Calculated properties

Co at the coherent twin boundary of a Σ3 (111)[1-10] symmetric tilt bicrystal of fcc Ir, on Ir sites, solute coverage 5.21 atoms/nm² by PBEsol + Landauer transport (remark: the same calculation in r2SCAN missed its lab check on pure metals' clean boundaries; what a magnetic solute adds depends strongly on the functional; may not be converged) → added area-specific resistance vs. the undoped boundary 0.152 fΩ m², areal resistance 0.248 fΩ m², mean electron reflectivity 32.2 %, Landauer G/A 1.298 ×10¹⁵ S/m²